Computed values

Q: What does DFT-LDA give for Ge5SiN8 in R-3m?
A: The electron band mass is 0.41 m_0.

Q: What does MS2 give for SnO in Pmn21?
A: The electron band mass is 0.31 m_0.

Task: estimate the DFT (PBE) result for LiScCoH5 in P4/nmm (remark: doubtful: the gap is so narrow that the bands may be inverted).
Answer: electron band mass 0.46 m_0

Task: estimate the r2SCAN meta-GGA result for MgSn5O6 in P4mm.
Answer: electron band mass 0.39 m_0

Task: estimate the DFT (PBE) result for TaNbO5 in Pmc21 ((001)-plane biaxial strain: -0.75%).
Answer: electron band mass 0.77 m_0

Q: What does r2SCAN meta-GGA give for K3TaO8 in I-42m ((001)-plane biaxial strain: +1.5%)?
A: The electron band mass is 1.46 m_0.

Task: estimate the PW91 result for K2TaNbO6 in R3m (+4.5% (0001) biaxial strain, out-of-plane dimension fixed).
Answer: electron band mass 1.62 m_0

Q: What does DFT (PBEsol) give for SnHfN2 in Ima2?
A: The electron band mass is 0.42 m_0.

Task: estimate the DFT (PBE) result for MgZrTa2O8 in Cm.
Answer: electron band mass 1.44 m_0

Q: What does RPBE give for hexagonal WO3 in P6/mmm (+3% [1-100] uniaxial strain)?
A: The electron band mass is 0.25 m_0.
Experiment gives unstrained WO3 (P21/c) an electron mass of 0.9 m_e (298 K, approximate value).

Q: What does DFT (PBEsol) give for MgZnO2 in C2/m (-3.6% uniaxial deformation along [100], cell otherwise fixed)?
A: The electron band mass is 0.29 m_0.

Task: estimate the DFT (PBE) result for Si6Ge5Sn in Cm (remark: doubtful: the gap is so narrow that the bands may be inverted).
Answer: electron band mass 0.07 m_0

Q: What does optB88-vdW give for Mg5Hg2O7 in R-3m?
A: The electron band mass is 0.28 m_0.

Task: estimate the DFT (PBEsol) result for a two-dimensional (2D) nanosheet of Al5InTe3Se3.
Answer: electron band mass 0.33 m_0

Task: estimate the RPBE result for ScAlN2 in P-6m2.
Answer: electron band mass 0.25 m_0

Task: estimate the r2SCAN meta-GGA result for LaScTa2O8 in P2 (in the YScTa2O8 lattice).
Answer: electron band mass 2.90 m_0

Q: What does DFT-LDA give for Ba3Si2 in P43212 (remark: doubtful)?
A: The electron band mass is 0.90 m_0.

Q: What does GLLB-SC give for Cd4HgZnS6 in Cm?
A: The electron band mass is 0.15 m_0.

Q: What does DFT-LDA give for TeBr2 in P42/mnm?
A: The electron band mass is 0.38 m_0.

Task: estimate the DFT-LDA result for a two-dimensional (2D) nanosheet of AgBiCl4 (+4% uniaxial strain along the shortest lattice vector).
Answer: electron band mass 0.51 m_0

Q: What does DFT (PBE) give for Ge2ZrHfO6 in Pmm2?
A: The electron band mass is 0.54 m_0.

Q: What does SCAN give for YSc3Ga3N7 in R3m?
A: The electron band mass is 0.43 m_0.

Q: What does mBJ give for Cd5S3Se2 in R3m (at 4 GPa)?
A: The electron band mass is 0.22 m_0.

Task: estimate the rev-vdW-DF2 result for beta-SiBr4.
Answer: electron band mass 0.61 m_0

Task: estimate the r2SCAN meta-GGA result for Sr6CN2S in P4/mmm.
Answer: electron band mass 0.11 m_0

Q: What does GLLB-SC give for Al4PAs3 in Cm ((001)-plane biaxial strain: -0.75%)?
A: The electron band mass is 0.35 m_0.

Q: What does DFT (PBE) give for MgMnSSe in Pmm2 (remark: not the ground state)?
A: The electron band mass is 1.58 m_0.

Task: estimate the DFT-LDA result for Cs2Se in P63/mmc (at 2 GPa).
Answer: electron band mass 0.31 m_0

Q: What does DFT (PBEsol) give for alpha-V2O5 in Pmmn ((001)-plane biaxial strain: -2.4%)?
A: The electron band mass is 3.09 m_0.

Task: estimate the LDA (VWN) result for HfPtS4 in P2/m (-4.5% [001] uniaxial strain) (remark: doubtful).
Answer: electron band mass 0.43 m_0

Q: What does r2SCAN meta-GGA give for BaCaZr2O6 in P4/mmm?
A: The electron band mass is 0.52 m_0.

Task: estimate the r2SCAN meta-GGA result for KAlGeO4 in P31c (in the KAlSiO4 lattice).
Answer: electron band mass 0.48 m_0